[transition-state theory on RPBE with r2SCAN+rVV10's prefactor] Ni/Pt(111) (single adatom) (remark: the same calculation in r2SCAN+rVV10 missed its lab check on barriers): hopping rate per path in the easiest direction at 25 °C = 6.6e+08 s⁻¹, hopping rate per path in the easiest direction at 100 °C = 3.6e+09 s⁻¹, hopping rate per path in the easiest direction at 250 °C = 2.5e+10 s⁻¹, hopping rate per path in the easiest direction at 400 °C = 7.2e+10 s⁻¹